First-principles data

crystal, system, functional, remark, initial-state O 1s binding-energy shift (relative to its element's mean in the defect-free film) [eV], initial-state O 1s binding-energy shift (relative to the same atom without the defect) [eV]
amorphous InGaZnO4 (a-InGaZnO4), "O atom (bonded to 1 In and 2 Ga; 3.42 Å from the defect) at an O vacancy (charge +2; the missing O was bonded to 1 In, 2 Ga and 1 Zn; nearest metals Ga at 2.2 Å, Ga at 2.2 Å, In at 2.3 Å, Zn at 2.7 Å and In at 3.3 Å)", r2SCAN, "not checked against measurements; a learned potential made the glass; without the cell's charged background, about 0.2 eV higher per unit of positive charge; with the core hole its sign may differ", 0.10, 0.30